DFT results

Within DFT-PBEsol, rhombohedral PbIn$_2$MgCl$_6$ (space group R3) is found to have a bulk modulus of 24 GPa.